YHfRu2 intermetallic in P4/mmm was studied in GGA-PBE, where its electronic density of states near the Fermi level (within about 0.2 eV) equals 0.414 states/eV per atom and its ⟨v_F⟩ equals 6.813 10⁵ m/s.
Within GGA-PBEsol, B2 RuTa in Pm-3m is found to have an electronic density of states near the Fermi level (within about 0.2 eV) of 1.535 states/eV per atom and a ⟨v_F⟩ of 3.480 10⁵ m/s.
Ti2Ta3C5 in C2/m was studied in revTPSS, where its electronic density of states near the Fermi level (within about 0.2 eV) equals 0.300 states/eV per atom.
Within LDA, Ca2BiTaO6 (calcium bismuth tantalum oxide) in P4/mmm (at the lattice parameters of Sr2BiTaO6) (remark: doubtful) is found to have an electronic density of states near the Fermi level (within about 0.2 eV) of 0.116 states/eV per atom.
NbReSe2Te2 in P-6m2 (pressure: 3 GPa) was studied in r²SCAN, where its electronic density of states near the Fermi level (within about 0.2 eV) equals 0.859 states/eV per atom.
CsCl-type cobalt monosilicide in Pm-3m was studied in GGA-PBE, where its electronic density of states near the Fermi level (within about 0.2 eV) equals 0.883 states/eV per atom, its ⟨v_F⟩ equals 2.566 10⁵ m/s, its spin polarization around the Fermi energy equals -55.27 %, its maximum local spin moment equals 0.545 Bohr magnetons and its energy relative to the P213 phase equals 209.8 meV atom⁻¹.
Within GGA-PBEsol, ordered Sn0.375Ge0.375Si0.25 in P3m1 is found to have an electronic density of states near the Fermi level (within about 0.2 eV) of 0.078 states/eV per atom.
Within r²SCAN, CuIn in P-3m1 (on the lattice of AuIn) is found to have an electronic density of states near the Fermi level (within about 0.2 eV) of 0.394 states/eV per atom.
TiW intermetallic in Cmmm (uniaxial strain ε = +3% along [010]) was studied in GGA-PBEsol, where its electronic density of states near the Fermi level (within about 0.2 eV) equals 1.289 states/eV per atom, its ⟨v_F⟩ equals 4.232 10⁵ m/s and its uniaxial stress (tension positive) equals 5.809 GPa.
TaWN2 (tantalum tungsten nitride) in P3m1 (+3% (11-20) biaxial strain, out-of-plane dimension fixed) was studied in GGA-PBE, where its electronic density of states near the Fermi level (within about 0.2 eV) equals 0.836 states/eV per atom, its ⟨v_F⟩ equals 2.489 10⁵ m/s, its energy relative to the unstrained structure equals 43.59 meV atom⁻¹ and its average in-plane normal stress (+ tensile, − compressive) equals 17.34 GPa.
Within GGA-PBE, Co3Ag in P-6m2 (on the lattice of Co3Pd) is found to have an electronic density of states near the Fermi level (within about 0.2 eV) of 0.887 states/eV per atom, a ⟨v_F⟩ of 3.015 10⁵ m/s, a spin polarization around the Fermi energy of -62.86 % and a maximum local spin moment of 1.652 Bohr magnetons.
Mn2CoNiSb2 (manganese cobalt nickel antimonide) in R3m (-0.8% (11-20) biaxial strain) was studied in GGA-PBE (remark: doubtful: the average over energy may be far from the value at the Fermi level itself, and can even change the other way), where its electronic density of states near the Fermi level (within about 0.2 eV) equals 0.398 states/eV per atom and its spin polarization around the Fermi energy equals 86.49 %.
MoSe2TaTe2 in P3m1 (+2.4% (0001) biaxial strain, out-of-plane dimension fixed) was studied in TPSS, where its electronic density of states near the Fermi level (within about 0.2 eV) equals 0.514 states/eV per atom.
Within RPBE, LaReZn2 intermetallic in P4/mmm (remark: doubtful) is found to have an electronic density of states near the Fermi level (within about 0.2 eV) of 0.545 states/eV per atom.
Within GGA-PBEsol, Li2Ba2Cd3Sn3 intermetallic in Cm (-0.75% (100) biaxial strain) is found to have an electronic density of states near the Fermi level (within about 0.2 eV) of 0.471 states/eV per atom.
Within GGA-PBE, MnFeRuNi5 intermetallic in Pmm2 is found to have an electronic density of states near the Fermi level (within about 0.2 eV) of 1.061 states/eV per atom, a spin polarization around the Fermi energy of 1.64 % and a maximum local spin moment of 2.776 Bohr magnetons.
Within GGA-PBE, TaNb2C3 (tantalum niobium carbide) in Immm (+2% (001) biaxial strain, out-of-plane dimension fixed) is found to have an electronic density of states near the Fermi level (within about 0.2 eV) of 0.342 states/eV per atom.
Within GGA-PBE, rock-salt scandium monobismuthide in Fm-3m is found to have an electronic density of states near the Fermi level (within about 0.2 eV) of 0.199 states/eV per atom and a ⟨v_F⟩ of 6.046 10⁵ m/s.
Within SCAN, As4In5N in R3m is found to have an electronic density of states near the Fermi level (within about 0.2 eV) of 0.075 states/eV per atom.
Within r²SCAN, CGe4Si5 in R3m (uniaxial strain ε = +2% along [0001]) is found to have an electronic density of states near the Fermi level (within about 0.2 eV) of 0.055 states/eV per atom, an energy relative to the unstrained structure of 4.856 meV atom⁻¹ and a uniaxial stress (tension positive) of 4.095 GPa.
Au3Cu3Sn2 intermetallic in P-6m2 (+1% (0001) biaxial strain) was studied in r²SCAN, where its electronic density of states near the Fermi level (within about 0.2 eV) equals 0.257 states/eV per atom and its average in-plane normal stress (+ tensile, − compressive) equals 0.734 GPa.
TaW2N3 in Amm2 (+1.5% biaxial strain in the (100) plane) was studied in GGA-PBEsol, where its electronic density of states near the Fermi level (within about 0.2 eV) equals 0.464 states/eV per atom, its energy relative to the unstrained structure equals 10.27 meV atom⁻¹ and its average in-plane normal stress (+ tensile, − compressive) equals 10.42 GPa.
cubic Laves phase CaPd2 (pressure: 12 GPa) was studied in revTPSS, where its electronic density of states near the Fermi level (within about 0.2 eV) equals 0.564 states/eV per atom.
bcc elemental potassium was studied in WC+SOC, where its electronic density of states near the Fermi level (within about 0.2 eV) equals 0.751 states/eV per atom and its ⟨v_F⟩ equals 8.127 10⁵ m/s.